Computed values

| Formula | Symmetry | Method | Remark | Onset of direct absorption at 1 per μm [eV] | Computed onset above band gap [eV] | Onset of direct absorption at 10 per μm [eV] | Direct absorption at 589 nm [per μm] | Efficiency of an ideal solar cell 0.5 μm thick by direct absorption [%] |
|---|---|---|---|---|---|---|---|---|
| C₁₄H₁₈Br₄GeN₂ | C2/m, #12 | r2SCAN+rVV10 shifted to the HSE06 gap | - | 3.52 | 0.58 | 4.98 | 0.00 | 1.0 |
| IO₇PPb₂ | P2₁/c, #14 | r2SCAN shifted to the HSE06 gap | - | 4.76 | 0.19 | 5.07 | 0.00 | 0.0 |
| BrCuN | P2₁/c, #14 | r2SCAN+rVV10 shifted to the HSE06 gap | - | 3.55 | 0.03 | 4.36 | 0.00 | 0.9 |
| SrI₂·6H₂O | P321, #150 | r2SCAN+rVV10 shifted to the HSE06 gap | - | 4.64 | 0.15 | 6.07 | 0.00 | 0.0 |
| Ba₃Fe₂MoO₉ | P-3m1, #164 | r2SCAN+U shifted to the HSE06 gap | - | 3.43 | 0.17 | 3.65 | 0.00 | 1.5 |
| Ca₂MoO₆Zn | R3, #146 | r2SCAN shifted to the HSE06 gap | - | 3.89 | 0.00 | 3.98 | 0.00 | 0.1 |
| KErMo2O8 | Pbcn | r2SCAN shifted to the HSE06 gap | 4f levels left out | 5.21 | 0.23 | 5.45 | 0.00 | 0.0 |
| BiNbO₄ | C2/c, #15 | r2SCAN shifted to the HSE06 gap with spin–orbit coupling | - | 3.55 | 0.08 | 3.65 | 0.00 | 1.0 |
| CdCeK₂O₄ | P2/m, #10 | r2SCAN shifted to the HSE06 gap | - | 3.97 | 0.16 | 4.33 | 0.00 | 0.0 |
| Mg3V2O8 | R-3m | r2SCAN shifted to the HSE06 gap | - | 5.16 | 0.19 | 5.30 | 0.00 | 0.0 |
| BaHfO₈V₂ | P-3m1, #164 | r2SCAN shifted to the HSE06 gap | - | 4.93 | 0.24 | 5.03 | 0.00 | 0.0 |
| O₆SbUZn | P-31c, #163 | r2SCAN+U shifted to the HSE06 gap | - | 4.24 | 0.66 | 4.80 | 0.00 | 0.0 |